Calculated properties

HSE06-D3(BJ)//r²SCAN+rVV10 predicts that the etch step (*O)3Si(NH2) + HCl(g) → (*O)3SiCl + NH3(g) (HCl replacing NH2) on α-cristobalite SiO₂(101) with a surface NH₂ density of 4.9 nm⁻² (supercell cross-section 1.63 nm²) (remark: r2SCAN+rVV10 missed its lab check on barriers; a higher saddle may lie on the way; a lower path may exist; the saddle covers only a later part of the step; the saddle covers only part of the step; the surface is metastable, as it has a lower form) has a reverse activation energy relative to the adsorbed products of 1.04 eV.